Calculated properties

[r2SCAN+rVV10] Pbcn Hf0.5Zr0.5O2 (010) slab in vacuum (6 cation layers), indices in the a, b, c = 4.9, 5.7, 5.2 Å setting, Hf/Zr alternating plane by plane, after adsorption of 1 H2O per side per 26 Å² cell (remark: not checked against measurements; it may have no barrier to the lower form; sensitive to the arrangement of H; only metastable; the k-mesh can miss a band edge): ionization energy of the surface with the higher vacuum level = 7.50 eV, depth of the valence band maximum below the lower of the two surface vacuum levels = 7.11 eV, depth of the conduction band minimum below the higher of the two surface vacuum levels = 2.80 eV, electron affinity of the surface with the lower vacuum level = 2.40 eV, calculated energy gap (counting any surface states) = 4.71 eV